First-principles data

YBiTe3 [R3m] was studied in PBE (remark: doubtful: it includes the strain energy of another functional's geometry), where its E_form equals -0.80 eV per atom. Within PBE, Cd3ZnSe2S2 [Pmm2] is found to have an average distance from S to its 4 nearest neighbors of 2.535 Å.